Computed values

## a-In–Ga–Zn–O with cation ratio In:Ga:Zn = 2:3:1, O atom (bonded to 3 Ga; 2.97 Å from the defect) at an O vacancy (charge +2; the missing O was bonded to 1 In, 2 Ga and 1 Zn; nearest metals Zn at 2.2 Å, Ga at 2.3 Å, Ga at 2.3 Å, In at 2.5 Å and Ga at 3.3 Å)
r²SCAN results
remark: such values missed their lab check; a learned potential made the glass; includes a lasting rearrangement of the glass
quadrupole coupling C_Q of ¹⁷O: 6.52 MHz
field-gradient asymmetry η: 0.32

## amorphous In-Ga-O with In:Ga = 2:1, O atom (bonded to 2 In and 1 Ga; to 3 In and 1 Ga without the defect; 3.54 Å from the defect) at an O vacancy holding two H (charge 0; as two H on metals; the missing O was bonded to 2 In and 1 Ga; nearest metals Ga at 1.9 Å, In at 2.0 Å, In at 2.1 Å, In at 3.4 Å and In at 3.8 Å)
r²SCAN results
remark: such values missed their lab check; a learned potential made the glass; the structure isn't a minimum in HSE06; includes a lasting rearrangement of the glass
quadrupole coupling C_Q of ¹⁷O: 1.77 MHz
field-gradient asymmetry η: 0.77

## amorphous In-Ga-O with In:Ga = 1:1, O atom (bonded to 2 In and 1 Ga; 2.98 Å from the defect) at an O vacancy (charge +2; the missing O was bonded to 1 In and 2 Ga; nearest metals Ga at 2.1 Å, In at 2.3 Å, Ga at 2.4 Å, Ga at 3.0 Å and In at 3.5 Å)
r²SCAN results
remark: such values missed their lab check; a learned potential made the glass
quadrupole coupling C_Q of ¹⁷O: 5.47 MHz
field-gradient asymmetry η: 0.26

## a-In–Ga–Zn–O with cation ratio In:Ga:Zn = 2:1:3, O atom (bonded to 2 In and 2 Zn; 2.94 Å from the defect) at an O vacancy with one H 2.2 Å away (charge -1; as H on metal; the missing O was bonded to 1 Ga and 2 Zn; the metals nearest to the vacant site are In at 1.6 Å, In at 1.8 Å, Ga at 2.5 Å, Zn at 2.6 Å and Zn at 3.2 Å)
r²SCAN results
remark: such values missed their lab check; a learned potential made the glass; the structure isn't a minimum in HSE06; metals trap two of the electrons, and in HSE06 such forms are almost never as stable as charge +1; includes a lasting rearrangement of the glass
quadrupole coupling C_Q of ¹⁷O: 2.00 MHz
field-gradient asymmetry η: 0.70